| crystal | case | method | remark | typical distance from O to the nearest O [Å] | typical distance from O to the nearest Al [Å] | typical distance from O to the nearest Ru [Å] | typical distance from Al to the nearest Al [Å] | typical distance from Al to the nearest Ru [Å] | typical distance from Ru to the nearest Ru [Å] |
|---|---|---|---|---|---|---|---|---|---|
| amorphous Ru54Al36O10 | melt-quenched | PBEsol | its elements have begun to separate, so it may depend on the cell's size; a learned potential made the glass | 2.56 | 1.81 | 3.30 | 2.74 | 2.49 | 2.52 |